Within PBEsol, Zr2PdPtSi4 [Pm] (1 + 1 superlattice) is found to have a mass density of 8.021 g/cm³, an avg. NN distance rNN of 2.567 Å, a lattice parameter a of 5.281 Å, a unit-cell parameter b of 4.034 Å, a unit-cell parameter c of 5.795 Å and a conventional unit-cell parameter β of 90.11 deg.
InGa2AlAs2P2 [Pm] (3 + 3 superlattice) was studied in PBEsol, where its mass density equals 4.500 g/cm³, its avg. NN distance rNN equals 2.422 Å, its lattice parameter a equals 6.928 Å, its unit-cell parameter b equals 4.006 Å, its unit-cell parameter c equals 19.67 Å and its conventional unit-cell parameter β equals 90.06 deg.
ordered Be4CuMg0.5Cd0.5 [No. 115] ((1+1) SL) was studied in PBE, where its mass density equals 4.485 g/cm³, its avg. NN distance rNN equals 2.317 Å, its lattice parameter a equals 4.433 Å, its unit-cell parameter c equals 6.328 Å, its mean separation ⟨d⟩ between cadmium and its 16 closest neighbors equals 2.654 Å and its mean separation ⟨d⟩ between magnesium and its 16 closest neighbors equals 2.623 Å.
ordered PdGe0.5Si0.5 [No. 26] was studied in r2SCAN, where its mass density equals 8.411 g/cm³, its avg. NN distance rNN equals 2.458 Å, its lattice parameter a equals 3.532 Å, its unit-cell parameter b equals 6.203 Å, its unit-cell parameter c equals 5.651 Å and its mean separation ⟨d⟩ between palladium and its 10 closest neighbors equals 2.703 Å.
Within PBE+D3(BJ), AlBNP [No. 187] is found to have a mass density of 2.443 g/cm³, an avg. NN distance rNN of 1.823 Å, a lattice parameter a of 3.158 Å, a unit-cell parameter c of 6.513 Å and a mean separation ⟨d⟩ between phosphorus and its 3 closest neighbors of 1.823 Å.
CsLaHfZrO6 [Cm] (1 + 1 superlattice) was studied in PBE, where its mass density equals 7.131 g/cm³, its avg. NN distance rNN equals 2.212 Å, its lattice parameter a equals 5.976 Å, its unit-cell parameter b equals 5.925 Å, its unit-cell parameter c equals 8.384 Å and its conventional unit-cell parameter β equals 90.00 deg.
Ni3SeS [No. 146] ((1+1) SL) was studied in PBEsol, where its mass density equals 6.995 g/cm³, its avg. NN distance rNN equals 2.255 Å, its lattice parameter a equals 5.793 Å, its unit-cell parameter c equals 7.036 Å, its mean separation ⟨d⟩ between sulfur and its 6 closest neighbors equals 2.240 Å and its mean separation ⟨d⟩ between selenium and its 6 closest neighbors equals 2.349 Å.
EuIn2SiGe [No. 99] ((1+1) SL) was studied in PBEsol, where its mass density equals 5.779 g/cm³, its avg. NN distance rNN equals 2.824 Å, its lattice parameter a equals 4.385 Å, its unit-cell parameter c equals 7.207 Å, its mean separation ⟨d⟩ between silicon and its 5 closest neighbors equals 2.948 Å and its mean separation ⟨d⟩ between germanium and its 5 closest neighbors equals 2.792 Å.
CoNiCu2 [No. 13] ((2+2) SL) was studied in PBE, where its mass density equals 8.888 g/cm³, its avg. NN distance rNN equals 2.469 Å, its lattice parameter a equals 8.318 Å, its unit-cell parameter b equals 5.038 Å, its unit-cell parameter c equals 4.364 Å and its conventional unit-cell parameter β equals 90.06 deg.
In the lab, HfO2 (phase not stated) shows a density of 10.108 g/cm³ (X-ray diffraction). Within PBEsol, anatase HfO2 is found to have a mass density of 8.368 g/cm³, an avg. NN distance rNN of 2.055 Å, a lattice parameter a of 3.984 Å, a unit-cell parameter c of 10.53 Å and a mean separation ⟨d⟩ between hafnium and its 6 closest neighbors of 2.079 Å.
ordered Cd0.25Mg0.75S [No. 8] was studied in r2SCAN, where its mass density equals 2.796 g/cm³, its avg. NN distance rNN equals 2.458 Å, its lattice parameter a equals 14.84 Å, its unit-cell parameter b equals 4.057 Å, its unit-cell parameter c equals 7.017 Å and its conventional unit-cell parameter β equals 118.2 deg.
ordered In0.75Ga0.25Te0.25Se0.25S0.5 [No. 156] ((1+1) SL) was studied in r2SCAN+D3(BJ), where its mass density equals 5.034 g/cm³, its avg. NN distance rNN equals 2.585 Å, its lattice parameter a equals 3.961 Å, its unit-cell parameter c equals 16.62 Å, its mean separation ⟨d⟩ between selenium and its 3 closest neighbors equals 2.626 Å and its mean separation ⟨d⟩ between tellurium and its 3 closest neighbors equals 2.633 Å.